Computed values

With r²SCAN, we obtain for SrAu5 (space group P6/mmm, #191) (remark: without LO-TO splitting) a top zone-centre optical mode of 171 1/cm.
Calculations on Co2Cu3Al5 (space group P4/mmm, #123) with SevenNet-l3i5 (machine-learned potential) (remark: without LO-TO splitting) yield a top zone-centre optical mode of 346 1/cm.